Computed values

LAK on r²SCAN+rVV10 geometries run on HfS2 (P-3m1) with P on 5.56% of the S sites (1.7×10²¹ cm⁻³), bulk layered crystal, periodic array of neutral dopants, at the undoped r2SCAN+rVV10 lattice, no spin-orbit coupling (remark: not checked against measurements; the valence band edge is ill-defined) finished: calculated mean in-gap impurity-band position ⟨EIB⟩ − E_VBM (minority spin) = 0.26 eV, calculated bottom of the dopant-induced minority-spin band in the bandgap, referenced to the top of the valence band = -0.06 eV, calculated top of the minority-spin in-gap impurity band relative to the VBM = 0.58 eV, electron filling of the in-gap impurity band (minority spin) = 22 %, P character of the minority-spin in-gap impurity band = 31 %, proportion of the impurity-induced minority-spin gap states on the phosphorus atom's nearest neighbours = 19 %
TASK on r²SCAN geometries run on O-doped GaP (F-43m, 7.7×10²⁰ cm⁻³, 3.12% of P sites substituted), neutral dopants arranged periodically, fixed undoped r2SCAN cell, without spin-orbit interaction (remark: not checked against measurements) finished: calculated mean in-gap impurity-band position ⟨EIB⟩ − E_VBM (minority spin) = 1.91 eV, calculated bottom of the dopant-induced minority-spin band in the bandgap, referenced to the top of the valence band = 1.46 eV, calculated top of the minority-spin in-gap impurity band relative to the VBM = 2.04 eV, electron filling of the in-gap impurity band (minority spin) = 7 %, O character of the minority-spin in-gap impurity band = 8 %, proportion of the impurity-induced minority-spin gap states on the oxygen atom's nearest neighbours = 37 %